{"compound": "InSb2Se", "system": "sheet", "method": "mBEEF", "remark": "doubtful: it includes the strain energy of another functional's geometry", "formation energy [eV per atom]": -0.14}